Computed values

Calculations on iodine loss from adsorbed SiClI2 (SiClI2* → SiClI* + I*) on the Ni/Si-terminated NiSi(010) slab with bulk axes b < a < c with optB88-vdW//rev-vdW-DF2 (remark: not checked against measurements) yield a reaction energy for separately adsorbed reactants and products of -0.83 eV.
Calculations on the loss of one O atom from adsorbed CCHCO to the Ir(100) surface, leaving CCHC* and O* with rev-vdW-DF2 (remark: not checked against measurements) yield a reaction energy for separately adsorbed reactants and products of 0.72 eV.
With r²SCAN+rVV10//rev-vdW-DF2, we obtain for the reaction Hf(cyclo[CCHCHCHCH])CpCl2* → HfCpCl2* + cyclo[CCHCHCHCH]* on Hf/N-terminated HfN(100) (remark: this method puts whole depositions too far uphill) a reaction energy for separately adsorbed reactants and products of 0.52 eV.
Calculations on RhO(CH2CHCH2)(ads) → RhO(ads) + CH2CHCH2(ads) on Rh(100) with rev-vdW-DF2 (remark: this method puts whole depositions too far uphill) yield a reaction energy for separately adsorbed reactants and products of 0.01 eV.
With rev-vdW-DF2, we obtain for the reaction Ni(CH2CHCH2)(Cp)* → Ni(Cp)* + CH2CHCH2* on Al-terminated NiAl(100) (remark: this method puts whole depositions too far uphill) a reaction energy for separately adsorbed reactants and products of -1.28 eV.